{"compound": "ordered In₀.₅Ga₀.₅P₀.₅As₀.₅", "space_group": "P3m1, trigonal", "system": "(112̄0)-oriented surface, 4.1 Å thick film", "method": "PBE", "IP [eV]": 5.53}
{"compound": "PbSnTe₂", "space_group": "P4/mmm, tetragonal", "system": "(110)-oriented surface, 16.2 Å thick film", "method": "RPBE", "IP [eV]": 4.06}
{"compound": "rock-salt AgCl", "space_group": "Fm-3m", "system": "(110) surface, 21.2 Å film", "experiment": "AgCl (Fm-3m): ionisation energy = 7.55 eV (UPS)", "method": "HSE06@PBE", "IP [eV]": 6.57}
{"compound": "Ga3AlAs4", "space_group": "Cm", "system": "(010) surface, 8.1 Å film", "method": "HSE06@PBE", "IP [eV]": 5.62}